Calculated properties

Ag1 Cu2 Pd1 [P4/mmm]; r²SCAN; mean Bader charge (Pd) -0.33 e; mean Bader charge (Cu) 0.19 e; mean Bader charge (Ag) -0.04 e